{"formula": "missing O atom with S added, near the boundary of amorphous Al2O3 on amorphous InGaZnO4", "case": "5.1 Å into the amorphous Al2O3 from interface 1", "xc": "r2SCAN", "remark": "one site in one model; shallow levels aren't counted; the passivant doesn't stay bonded at the defect; the defect moves or rebonds away from this site; includes a wider rearrangement of the stack; a more oxidized form may be more stable", "stable charge state at the VBM of amorphous InGaZnO4 [e]": 6}